NaRb$_3$S$_2$ (Ibam) by r2SCAN+rVV10 shifted to the HSE06 gap => optical absorption edge at 1 μm⁻¹ (direct transitions only) 3.27 eV, calculated absorption onset energy minus bandgap 0.18 eV, optical absorption edge at 10 μm⁻¹ (direct transitions only) 4.04 eV, direct absorption coefficient at 589 nm 0.00 per μm, maximum theoretical PV efficiency for a 0.5-micrometer-thick absorber (direct absorption only) 2.3 %
GdKSiSe$_4$ (P2$_1$) by r2SCAN+rVV10 shifted to the HSE06 gap => optical absorption edge at 1 μm⁻¹ (direct transitions only) 3.22 eV, calculated absorption onset energy minus bandgap 0.15 eV, optical absorption edge at 10 μm⁻¹ (direct transitions only) 3.83 eV, direct absorption coefficient at 589 nm 0.00 per μm, maximum theoretical PV efficiency for a 0.5-micrometer-thick absorber (direct absorption only) 2.6 %
Na2Zn2O3 (P43212) by r2SCAN shifted to the HSE06 gap => optical absorption edge at 1 μm⁻¹ (direct transitions only) 2.95 eV, calculated absorption onset energy minus bandgap 0.01 eV, optical absorption edge at 10 μm⁻¹ (direct transitions only) 3.64 eV, direct absorption coefficient at 589 nm 0.00 per μm, maximum theoretical PV efficiency for a 0.5-micrometer-thick absorber (direct absorption only) 5.1 %
KN$_5$ (Pnma) by r2SCAN shifted to the HSE06 gap => optical absorption edge at 1 μm⁻¹ (direct transitions only) 7.53 eV, calculated absorption onset energy minus bandgap 0.03 eV, optical absorption edge at 10 μm⁻¹ (direct transitions only) 7.73 eV, direct absorption coefficient at 589 nm 0.00 per μm, maximum theoretical PV efficiency for a 0.5-micrometer-thick absorber (direct absorption only) 0.0 %